First-principles data

Al (#225), adsorbed atomic F on the (111) surface, unreconstructed, with the B step (close-packed, with a triangular microfacet), on the vicinal (332) surface with terraces 13.1 Å wide, one F per 8.5 Å of step, with F at the step, bonded to 2 Al of the step's edge by RPBE on rescaled PBEsol geometries (remark: not checked against measurements) => relative energy ΔE with respect to the most favorable terrace site -0.14 eV
bare Pt(111), surface Pt atom (bonded to H and 9 Pt; 0.2 Å above the adsorbate-free surface's top heavy atom) beside reacted HBr (split into Br (on Pt) and H (on Pt)), coverage 0.94 per nm² by PBEsol ΔSCF on r2SCAN+rVV10 geometries (remark: other products may be lower) => BE(Pt 4f7/2) relative to the Fermi edge with single-line experimental calibration 71.52 eV, Pt 4f7/2 binding energy shift relative to the substrate peak 0.46 eV
NbSi₂ (#180), W diffusing by the vacancy mechanism, on Nb's site, paired with a vacancy of Nb by PBEsol on r2SCAN geometries (remark: not checked against measurements; activation energies built on it missed their lab check) => barrier to long-range 3D migration 5.41 eV, E_saddle,max (solute hops) − E_min (solute–vacancy pair) 5.41 eV
N vacancy near the Si₃N₄-on-Si(001) interface after F addition to the defect, 0.3 Å into the amorphous Si3N4 from interface 1 by HSE06 (remark: one site in one model; the defect moves or rebonds away from this site) => net spin polarization N↑ − N↓ in charge state +2 0.00 μB, shortest bond length of the F atom, to Si, charge state +2 1.645 Å, partial charge of the fluorine atom from intrinsic atomic orbitals, charge state +2 -0.45 e
the gas-phase protolysis WOCl4 + CH3C(O)OH → WO(CH3C(O)O)Cl3 + HCl by transition-state theory with Eckart tunneling on r2SCAN-D4//ωB97X-D3(BJ) (remark: the same calculation in ωB97M-V missed its lab check on rates; overstated, as the saddle lies below the reactants) => log10 k at 100 °C (high-pressure limit, k in cm³ molecule⁻¹ s⁻¹) -12.7, log10 k at 200 °C (high-pressure limit, k in cm³ molecule⁻¹ s⁻¹) -13.1, log10 k at 300 °C (high-pressure limit, k in cm³ molecule⁻¹ s⁻¹) -13.3, log10 k at 400 °C (high-pressure limit, k in cm³ molecule⁻¹ s⁻¹) -13.4
non-crystalline In–Ga–Zn oxide with [In]:[Ga]:[Zn] = 1:2:1, Zn atom (bonded to 5 O; 3.38 Å from the defect) at an O vacancy (charge +2; the missing O was bonded to 1 In, 2 Ga and 1 Zn; nearest metals In at 2.2 Å, Ga at 2.3 Å, Ga at 2.3 Å, Zn at 2.4 Å and Ga at 3.2 Å) by r²SCAN (remark: not checked against measurements; a learned potential made the glass; includes a lasting rearrangement of the glass; without the cell's charged background, about 0.2 eV higher per unit of positive charge; with the core hole its sign may differ) => initial-state Zn 1s binding energy relative to the average for zinc in the defect-free film -0.23 eV, initial-state contribution to the Zn 1s binding energy shift, referenced to the same atom with no defect present 0.29 eV
diamond cubic Si, Ga_Si-Crᵢ pair, charge +1, spin 2, about Cs symmetry, nucleus: Ga with 4 Si at 2.33 to 2.54 Å and 1 Cr at 2.46 Å, part of the defect, 2.46 Å from the atom with the most spin by PBEsol on HSE06 geometries (remark: the isotropic part lacks core polarization) => gallium-69 contact hyperfine constant -8.14 MHz, anisotropic part (A∥ − a_iso)/2 of the ⁶⁹Ga hyperfine interaction -4.44 MHz
an extra Ag atom in amorphous Si4O5N2, mean over cells' lowest sites by HSE06 on r2SCAN geometries (remark: not checked against measurements; a learned potential made the glass; charge or spin leaves the guest in some cells; inside a band) => trap level E_t − E_v (2+/+) -0.24 eV